Calculated properties

## dissociative electron ionisation of an isolated CCl₂BrI molecule giving neutral CCl₂Br, I⁺ and 2 outgoing electrons
ωB97M-V//ωB97X-D3(BJ) results
0 K thermochemical threshold energy: 11.90 eV

## SiHFCl⁻ + Cl dissociation channel of electron attachment to an isolated SiHFCl₂ molecule
CCSD(T)//ωB97X-D3(BJ) results
remark: not checked against measurements
0 K thermochemical threshold energy: 2.82 eV

## gas-phase dissociative electron attachment e⁻ + TeH(SMe) → TeH⁻ + SMe
CCSD(T)//ωB97X-D3(BJ) results
remark: not checked against measurements
0 K thermochemical threshold energy: 0.02 eV

## gas-phase dissociative ionization e⁻ + n-C3F7OCF=CF2 → n-C3F7⁺ + CF2CFO + 2 e⁻, parent molecule: perfluoro(propyl vinyl ether)
B2GP-PLYP-D3(BJ)//ωB97X-D3(BJ) results
remark: this method's mean absolute error is over its lab check's limit
0 K thermochemical threshold energy: 11.23 eV

## gas-phase dissociative ionization e⁻ + InMe(SiMe3) → In(SiMe3)⁺ + CH3 + 2 e⁻
B2GP-PLYP-D3(BJ)//ωB97X-D3(BJ) results
remark: not checked against measurements
0 K thermochemical threshold energy: 7.58 eV

## gas-phase dissociative attachment (e + AsH₂(OH) → OH + AsH₂⁻)
CCSD(T)//ωB97X-D3(BJ) results
remark: not checked against measurements
0 K thermochemical threshold energy: 2.05 eV

## gas-phase dissociative electron attachment e⁻ + SiHMe2Cl → SiHMe2 + Cl⁻
PBE0-D3(BJ)//ωB97X-D3(BJ) results
remark: not checked against measurements
0 K thermochemical threshold energy: 1.32 eV

## dissociative electron ionisation of an isolated SiFBrI₂ molecule giving neutral SiFI₂, Br⁺ and 2 outgoing electrons
B2GP-PLYP-D3(BJ)//ωB97X-D3(BJ) results
remark: not checked against measurements
0 K thermochemical threshold energy: 15.41 eV

## gas-phase ion-pair formation e⁻ + GaMe2(OSiH3) → GaMe2⁺ + SiH3O⁻ + e⁻
CCSD(T)//ωB97X-D3(BJ) results
remark: not checked against measurements
0 K thermochemical threshold energy: 7.76 eV

## electron-induced dipolar dissociation of gaseous MoOCl into O⁻ and MoCl⁺
B2GP-PLYP-D3(BJ)//ωB97X-D3(BJ) results
remark: not checked against measurements
0 K thermochemical threshold energy: 13.06 eV

## C₂F₃⁻ + Cl dissociation channel of electron attachment to an isolated C₂F₃Cl molecule, parent molecule: chlorotrifluoroethylene
CCSD(T)//ωB97X-D3(BJ) results
remark: not checked against measurements
0 K thermochemical threshold energy: 1.74 eV

## gas-phase dissociative ionization e⁻ + PPhCl2 → PPhCl + Cl⁺ + 2 e⁻
r2SCAN-D4//ωB97X-D3(BJ) results
remark: not checked against measurements
0 K thermochemical threshold energy: 16.22 eV

## gas-phase dissociative attachment (e + C₂F₃I → CF₂⁻ + CFI), parent molecule: trifluoroiodoethylene
CCSD(T)//ωB97X-D3(BJ) results
remark: not checked against measurements
0 K thermochemical threshold energy: 3.51 eV

## non-resonant production of the Hf⁺/Br⁻ ion pair by electron impact on gaseous HfBr
PBE0-D3(BJ)//ωB97X-D3(BJ) results
remark: not checked against measurements; includes a large, rough spin-orbit shift; an atom's spin-orbit lowering may be too small
0 K thermochemical threshold energy: 7.65 eV

## dissociative electron ionisation of an isolated C₂Cl₄ molecule giving neutral CCl₂CCl, Cl⁺ and 2 outgoing electrons, parent molecule: tetrachloroethylene
PBE0-D3(BJ)//ωB97X-D3(BJ) results
0 K thermochemical threshold energy: 16.74 eV

## gas-phase dissociative ionization e⁻ + AlCl2(SMe) → AlCl2 + SMe⁺ + 2 e⁻
r2SCAN-D4//ωB97X-D3(BJ) results
remark: not checked against measurements
0 K thermochemical threshold energy: 12.69 eV